Compound  Space group  Method  Remark  net magnetic moment μ [μ_B/atom]
TlSr2Nb3O10  P4/mmm  r2SCANh  -  0.00
Al8 Ir1 Ni8 Si2  R-3m  PBEsol  -  0.00
Cu1 K2 O4 P1  C2/m  HSE06  -  0.00
Cu2 Li2 Pt3  Ibam  r2SCAN  -  0.00
Cu4 Ge1 Se4  R3m  r2SCAN  -  0.00
Bi3 Cr1 Ge1 O12 V1  P21/m  r2SCAN  -  0.00
Cs3 Mo2 O8  C2/m  r2SCAN+U  the magnetic order is undecided  0.08
Na7 O6 P1  P213  r2SCAN  -  0.00